Calculations on a (100)-oriented surface of CsIO$_3$ (caesium iodate) in Pmn2$_1$ (13.1 Å film) with hybrid DFT (HSE06) yield a VBM depth below vacuum of 6.8 eV.
With r2SCAN0, we obtain for gadolinium replacing zirconium (GdZr) in c-trizirconium tetranitride in I$\bar{4}$3d (1 in 12) (remark: doubtful) a total spin moment per cell of 6.75 μB and a maximum site-projected spin moment of 6.955 μB.